formula & case & method & remark & result \\
\hline
a-InZnO (In:Zn = 1:2) & In atom (bonded to 6 O; 3.06 Å from the defect) at interstitial H (charge -1; as a hydroxyl; nearest metals Zn at 2.4 Å, Zn at 2.5 Å, In at 2.9 Å, Zn at 3.0 Å and In at 3.1 Å) & HSE06 on r²SCAN geometries & such values missed their lab check, which had only other elements; a learned potential made the glass; it may ionize in a larger cell; metals trap two of the electrons, and in HSE06 such forms are almost never as stable as charge +1; includes a lasting rearrangement of the glass & ¹¹⁵In C_Q 151 MHz \\
a-InZnO (In:Zn = 2:1) & In atom (bonded to 6 O; 2.03 Å from the defect) at an O vacancy (charge +2; the missing O was bonded to 3 In and 1 Zn; nearest metals In at 2.0 Å, Zn at 2.4 Å, In at 2.5 Å, In at 2.6 Å and Zn at 3.2 Å) & LAK on r²SCAN geometries & such values missed their lab check, which had only other elements; a learned potential made the glass & ¹¹⁵In C_Q -106 MHz \\
amorphous mixed oxide of indium, gallium and zinc in the atomic proportions 1:1:2 & In atom (bonded to 6 O at 2.10 to 2.47 Å), defect-free, quenched sample 7 & LAK on r²SCAN geometries & such values missed their lab check, which had only other elements; a learned potential made the glass & ¹¹⁵In C_Q 243 MHz \\
a-InZnO (In:Zn = 1:1) & In atom (bonded to 5 O and 1 H; to 6 O without the defect; 2.08 Å from the defect) at an O vacancy holding two H (charge 0; as two H on metals; the missing O was bonded to 2 In and 2 Zn; nearest metals Zn at 2.0 Å, In at 2.1 Å, Zn at 2.5 Å, In at 2.7 Å and In at 3.4 Å) & r²SCAN & such values missed their lab check, which had only other elements; a learned potential made the glass; the structure isn't a minimum in HSE06 & ¹¹⁵In C_Q 211 MHz; η_Q 0.54 \\